Simulation summary

crystal  space group  method  reflectance at a wavelength of 450 nm [%]  reflectance at a wavelength of 550 nm [%]  reflectance at a wavelength of 633 nm [%]  reflectance at a wavelength of 650 nm [%]
ScPdSn  P-62m  r2SCAN  43  49  49  49
SrMg₅Si₃  Cmcm, #63  r2SCAN  56  56  53  52
Mg2RhIr2Zn5  P4/mbm  r2SCAN  43  45  45  46
Ca₂MgIn₆  P3̄m1, #164  r2SCAN  71  70  70  69
LaCo₄  I4/mmm, #139  r2SCAN  54  55  55  55
ZrTaCu  P4/nmm  r2SCAN  54  54  53  52
Cu₅Au₂Ga  I4/mmm, #139  r2SCAN  51  68  83  85
ScMg3  P4/mmm  r2SCAN  60  54  58  59
GeVS₂  P6₃/mmc, #194  r2SCAN  55  54  47  48
Ca2PtP2  C2/m  r2SCAN  34  34  34  35
Ca₂Ni₄GaGe₃  P4̄m2, #115  r2SCAN  46  58  64  63
Ti₃CuZn₂  P4/mmm, #123  r2SCAN  51  47  50  51
D88 Zr₅Si₃  -  r2SCAN  52  49  53  53
Sc₂Cu₄Be₃  Fmmm, #69  r2SCAN  46  49  56  59
Ba₂Pd₂Ag  C2/c, #15  r2SCAN  41  42  45  45
ScAg2In  P63/mmc  r2SCAN  48  51  50  50